Ca3GeN3 (R-3), C substituting for N, 1 in 12 by GGA-PBEsol (remark: doubtful) -> total spin magnetic moment of the cell 0.182 Bohr magnetons, maximum site-projected spin moment 0.038 Bohr magnetons
CdHgSe2 (Cm) by GGA-PBEsol -> formation enthalpy -0.4 eV atom⁻¹
TaW₅(100) slab (C2/m, no. 12), thickness t = 9.5 Å by HSE06 hybrid DFT (remark: doubtful: it includes the strain energy of another functional's geometry) -> surface energy 4.5 J m-2
WRu2Si (P4/mmm), (110) surface, 6.0 Å film by GGA-PBEsol -> N(E) within ~0.2 eV of EF 0.746 states/eV per atom